DFT results

| formula | space group | functional | Debye temperature derived from elastic moduli [K] |
|---|---|---|---|
| Pb4Hg4Se7S | P3m1 | PET-MAD-S 1.6 (machine-learned potential) | 135.2 |
| TaMoAs4 | P2/m | MACE-MPA-0 (machine-learned potential) | 391.7 |
| Cd2Ge2P3As | C2 | r²SCAN | 322.0 |
| BaSrCl4 | R-3m | PBEsol | 214.1 |